First-principles data

With BEEF-vdW on rev-vdW-DF2 geometries, we obtain for an ordered monolayer of the sulfonic acid C10H5F17O3S (R-SO3H → RSO3* + ½ H2, R = 1H,1H,2H,2H-perfluorodecyl) on bare Al(111) surface (Γ = 3.63 molecules nm⁻², 1/cell) (remark: not checked against measurements) a work function of the unfunctionalized surface of 4.28 eV. Calculations on an ordered monolayer of the sulfonic acid C8H18O3S (R-SO3H → RSO3* + ½ H2, R = octyl) on bare Ta(110) surface (Γ = 5.21 molecules nm⁻², 2/cell) with optB88-vdW on rev-vdW-DF2 geometries (remark: not checked against measurements; noisy by about 0.05 eV) yield a work function of the unfunctionalized surface of 4.99 eV. With BEEF-vdW on rev-vdW-DF2 geometries, we obtain for an ordered monolayer of the carboxylic acid C5H10O2 (R-COOH → RCOO* + H*, R = butyl, H* on a surface anion) on bare (110)-oriented RuO2 surface (Γ = 2.55 molecules nm⁻², 1/cell) (remark: not checked against measurements; r2SCAN+rVV10's magnetism here may be an artefact) a work function of the unfunctionalized surface of 5.78 eV. With optB88-vdW on rev-vdW-DF2 geometries, we obtain for an ordered monolayer of the alcohol C4H10O (R-OH → RO* + ½ H2, R = butyl) on bare Mo(110) surface (Γ = 4.09 molecules nm⁻², 2/cell) (remark: not checked against measurements; noisy by about 0.05 eV) a work function of the unfunctionalized surface of 4.85 eV. With optB88-vdW on rev-vdW-DF2 geometries, we obtain for an ordered monolayer of the phosphonic acid C6H7O3P (R-PO(OH)2 → RPO3H* + ½ H2, R = phenyl) on bare Rh(111) surface (Γ = 3.22 molecules nm⁻², 1/cell) (remark: not checked against measurements; noisy by about 0.05 eV) a work function of the unfunctionalized surface of 5.46 eV. With optB88-vdW on rev-vdW-DF2 geometries, we obtain for an ordered monolayer of the sulfonic acid C4H10O3S (R-SO3H → RSO3* + ½ H2, R = butyl) on bare Ag(111) surface (Γ = 4.63 molecules nm⁻², 1/cell) (remark: not checked against measurements; noisy by about 0.05 eV) a work function of the unfunctionalized surface of 4.78 eV. Calculations on an ordered monolayer of the thiol C8H18S (R-SH → RS* + ½ H2, R = octyl) on bare Cu(110) surface (Γ = 4.46 molecules nm⁻², 2/cell) with rev-vdW-DF2 (remark: not checked against measurements) yield a work function of the unfunctionalized surface of 4.72 eV. Calculations on an ordered monolayer of the carboxylic acid C7HF5O2 (R-COOH → RCOO* + ½ H2, R = pentafluorophenyl) on bare (110)-oriented NiAl surface (Γ = 3.46 molecules nm⁻², 2/cell) with optB88-vdW on rev-vdW-DF2 geometries (remark: not checked against measurements; noisy by about 0.05 eV) yield a work function of the unfunctionalized surface of 4.89 eV. With BEEF-vdW on rev-vdW-DF2 geometries, we obtain for an ordered monolayer of the amine C4H11N (R-NH2 → RNH2*, R = butyl) on bare Ti(0001) (4.49 molecules per nm², 1 per cell) (remark: not checked against measurements; r2SCAN+rVV10's magnetism here may be an artefact) a work function of the unfunctionalized surface of 4.53 eV. Calculations on an ordered monolayer of the thiol C11H24OS (R-SH → RS* + ½ H2, R = 11-hydroxyundecyl) on bare Ni(111) surface (Γ = 5.5 molecules nm⁻², 2/cell) with optB88-vdW on rev-vdW-DF2 geometries (remark: not checked against measurements; noisy by about 0.05 eV) yield a work function of the unfunctionalized surface of 5.39 eV. With optB88-vdW on rev-vdW-DF2 geometries, we obtain for an ordered monolayer of the sulfonic acid C8H18O3S (R-SO3H → RSO3* + ½ H2, R = octyl) on bare (100)-oriented TiN surface (Γ = 3.2 molecules nm⁻², 2/cell) (remark: not checked against measurements; noisy by about 0.05 eV) a work function of the unfunctionalized surface of 3.19 eV. Calculations on an ordered monolayer of the carboxylic acid C13H23F3O2 (R-COOH → RCOO* + ½ H2, R = 12,12,12-trifluorododecyl) on bare W(110) surface (Γ = 3.54 molecules nm⁻², 1/cell) with optB88-vdW on rev-vdW-DF2 geometries (remark: not checked against measurements; noisy by about 0.05 eV) yield a work function of the unfunctionalized surface of 5.06 eV. Calculations on an ordered monolayer of the alcohol C4H10O (R-OH → RO* + ½ H2, R = butyl) on bare Ir(111) surface (Γ = 4.49 molecules nm⁻², 2/cell) with optB88-vdW on rev-vdW-DF2 geometries (remark: not checked against measurements; noisy by about 0.05 eV) yield a work function of the unfunctionalized surface of 5.77 eV. With optB88-vdW on rev-vdW-DF2 geometries, we obtain for an ordered monolayer of the thiol C4H10S (R-SH → RS* + ½ H2, R = butyl) on bare RuAl(110) (3.19 molecules per nm², 2 per cell) (remark: not checked against measurements; r2SCAN+rVV10's magnetism here may be an artefact; noisy by about 0.05 eV) a work function of the unfunctionalized surface of 4.92 eV. With BEEF-vdW on rev-vdW-DF2 geometries, we obtain for an ordered monolayer of the phosphonic acid C8H19O3P (R-PO(OH)2 → RPO3H* + ½ H2, R = octyl) on bare Pt(111) surface (Γ = 4.28 molecules nm⁻², 2/cell) (remark: not checked against measurements) a work function of the unfunctionalized surface of 5.92 eV. Calculations on an ordered monolayer of the phosphonic acid C10H6F17O3P (R-PO(OH)2 → RPO3H* + ½ H2, R = 1H,1H,2H,2H-perfluorodecyl) on bare Pd(111) surface (Γ = 2.54 molecules nm⁻², 1/cell) with r²SCAN+rVV10 on rev-vdW-DF2 geometries (remark: not checked against measurements; r2SCAN+rVV10's magnetism here may be an artefact) yield a work function of the unfunctionalized surface of 5.35 eV.